| Compound | Space group | System | Functional | Remark | Result |
|---|---|---|---|---|---|
| amorphous GeSe2 | - | reaction Ge-Se + HF → Ge-F + H-Se of one molecule with one Ge-Se bond, at one 2.44 Å bond picked for a low transition state, with the attacked Ge bonded to 2 Se, and the leaving Se to 2 Ge at an angle of 94° to the bond | transition-state theory on r2SCAN+rVV10 | not checked against measurements; a learned potential made the glass; the attacked bond doesn't fully break; no tunnelling or back reaction | log10(A/s⁻¹) at 25 °C (ZPE term included in A) 13.9; base-10 logarithm of the unimolecular rate constant in s⁻¹ for reaction of the pre-reactive complex at 400 °C 6.9; log10 of the reaction rate per bond in s⁻¹ at 400 °C, in equilibrium with the gas at 1 bar 3.5; log10(A/s⁻¹) at 400 °C (ZPE term included in A) 12.8; base-10 logarithm of the unimolecular rate constant in s⁻¹ for reaction of the pre-reactive complex at 900 °C 9.1; log10 of the reaction rate per bond in s⁻¹ at 900 °C, in equilibrium with the gas at 1 bar 4.7 |
| amorphous InGaZnO_x (In/Ga/Zn molar ratio 2/1/3) | - | O atom (bonded to 2 In and 1 Zn; to 3 In and 1 Zn without the defect; 3.09 Å from the defect) at interstitial H (charge -1; as H on metal; nearest metals Zn at 1.7 Å, In at 1.9 Å, Zn at 2.9 Å, Zn at 3.4 Å and Ga at 3.5 Å) | r²SCAN | not checked against measurements; a learned potential made the glass; usually not the lowest form at this charge; includes a lasting rearrangement of the glass; without the cell's charged background, about 0.2 eV higher per unit of positive charge; with the core hole its sign may differ | O 1s binding energy shift in the initial-state approximation, relative to the O mean in the pristine film -0.25 eV; O 1s binding energy shift without final-state effects, relative to the same atom in the absence of the defect -0.21 eV |
| amorphous InGaZnO_x (In/Ga/Zn molar ratio 1/3/2) | - | O atom (bonded to 2 Ga and 2 Zn; to 1 Ga and 2 Zn without the defect; 3.88 Å from the defect) at interstitial H (charge -1; as a hydroxyl; nearest metals Ga at 2.5 Å, Zn at 2.5 Å, Zn at 2.6 Å, Ga at 2.7 Å and In at 2.9 Å) | LAK on r2SCAN geometries | such values missed their lab check; a learned potential made the glass; metals trap two of the electrons, and in HSE06 such forms are almost never as stable as charge +1; includes a lasting rearrangement of the glass | ¹⁷O C_Q 2.68 MHz |
| protolytic elimination of HF from GaF3 + PH3 to form Ga(PH2)F2 in the gas phase | - | - | CCSD(T)//ωB97X-D3(BJ) | - | enthalpy of reaction at 298 K 9.9 kJ mol⁻¹ |
| rhombohedral perovskite lanthanum aluminate | - | Sc on the Al site (ScAl), minimum-energy configuration at every charge state | DD-r2SCAN | rough, as the host's stress is far from linear; the supercell may bias an open shell's anisotropy; not checked against measurements | slope of defect formation energy vs. (001) biaxial tensile strain, charge state +1, Fermi level at VBM -333 meV/%; strain sensitivity of the defect formation energy under [100] uniaxial tensile stress, signed minimum over orientations (q = +1, Fermi level at VBM) -91 meV/%; maximum strain derivative of the defect formation energy over orientations, uniaxial tension along [100], charge state +1, Fermi level at the VBM -62 meV/% |
| CuInP2S6-type CuYP2S6 monolayer | - | in a form with the mobile ion in the middle plane, moved towards the other metal, on the polar form's lattice | GGA-PBEsol | not checked against measurements | total energy minus that of the polar form 107.92 meV per 10-atom cell |
| Cr-doped Σ11 (113)[1-10] symmetric tilt grain boundary in fcc Cu | - | solute swapped for a Cu atom 2.2 Å from the plane of the boundary, one per 0.85 nm² of boundary area | r²SCAN | this method missed its lab check | dopant or impurity segregation energy, bulk Cu substitutional site as zero (negative if trapped) 0.01 eV |
| gaseous H3PO4 | - | name: phosphoric acid | G0W0@ωB97X-D3(BJ)//ωB97X-D3(BJ) | - | binding energy of occupied level 1 counted down from the HOMO, degenerate levels counted once 11.7 eV; binding energy of occupied level 2 counted down from the HOMO, degenerate levels counted once 13.2 eV; binding energy of occupied level 3 counted down from the HOMO, degenerate levels counted once 13.8 eV; binding energy of occupied level 4 counted down from the HOMO, degenerate levels counted once 14.3 eV; binding energy of occupied level 5 counted down from the HOMO, degenerate levels counted once 15.8 eV; binding energy of occupied level 6 counted down from the HOMO, degenerate levels counted once 16.9 eV |
| gas-phase complex formed between ScBr3 and CH3CH(CH3)OH before protolysis releases HBr and leaves Sc(CH3CH(CH3)O)Br2 | - | multiplicity = 1 | PW6B95-D3(BJ)//ωB97X-D3(BJ) | not checked against measurements | enthalpy at 298 K with respect to the infinitely separated reactants -150.5 kJ mol⁻¹ |
| gaseous IrO2Cl2 | - | name: dichlorodioxoiridium | G0W0@ωB97X-D3(BJ)//ωB97X-D3(BJ) | not checked against measurements | binding energy of occupied level 13 counted down from the HOMO, degenerate levels counted once 15.7 eV; binding energy of occupied level 14 counted down from the HOMO, degenerate levels counted once 15.7 eV; binding energy of occupied level 15 counted down from the HOMO, degenerate levels counted once 15.9 eV; binding energy of occupied level 16 counted down from the HOMO, degenerate levels counted once 16.7 eV; binding energy of occupied level 17 counted down from the HOMO, degenerate levels counted once 16.9 eV; binding energy of occupied level 18 counted down from the HOMO, degenerate levels counted once 25.9 eV |
| α-cristobalite SiO2 (101) face, 4.9 single silanols per square nanometre, after adding 0.6 HF units per square nanometre | - | recoil ejection of F from the surface, momentum imparted along the outward normal to F lying 1.62 Å below the uppermost atom and held to the surface by 1 F-Si bond, 1.63 nm² surface cell at 0 K | r2SCAN+rVV10 on r2SCAN geometries | not checked against measurements | frozen-geometry removal energy E_rem of neutral F 7.20 eV |
| Ir (iridium) | Fm-3m | random substitution of iridium by vanadium, concentration of 2.9 per 100 host sites | GGA-PBEsol | - | typical nearest-neighbour V–V separation 4.49 Å; typical separation of V from its nearest Ir neighbour 2.65 Å; typical nearest-neighbour Ir–Ir separation 2.69 Å |
| polar orthorhombic (Pca21) HfO2 with Gd on 6.25% of the cation sites and compensating vacancies on 1.56% of the O sites | - | (111) thin film, -1% epitaxial strain, one Hf30Gd2O63 SQS supercell, lowest unconstrained path found for ferroelectric switching of 32 f.u. | HSE06 on r2SCAN+rVV10 geometries | not checked against measurements | transition-state energy for polarization switching, relative to the initial polar state 33.2 meV per formula unit |
| reaction CoCp(CO)2* → CoCp(CO)* + CO* on Si-terminated CoSi2(111) precovered with 8.1 H per nm² | - | lateral cell area: 1.49 nm² | r2SCAN+rVV10//rev-vdW-DF2 | the same calculation in rev-vdW-DF2 missed its lab check on clean surfaces' barriers; the layer has a lower arrangement that the search missed | activation barrier relative to the adsorbed reactant 0.61 eV; TS energy vs. gas-phase reactant -0.65 eV |
| CH2CHCHCH2* on Al-terminated Ni2Al3(10-11) | - | - | rev-vdW-DF2 | - | closest C(ads)–Al(surf) contact 2.06 Å; r_max(C–C), adsorbate-internal bonds 1.47 Å |
| tetragonal (P42/nmc) Hf0.75Zr0.25O2 with Si on 3.12% of the cation sites | - | stress-free, one quasi-random Hf23Zr8SiO64 cell | r2SCAN+rVV10 | the tetragonal cell is distorted, and is tetragonal only on average | average volume per cation 33.25 Å³ |